First-principles data

[HSE06 hybrid DFT] Pb3ZnSTe2Se (Pm): mixing energy relative to Pb3ZnSTe3 and Pb3ZnSSe3 in the Amm2 structure = 11.38 meV per atom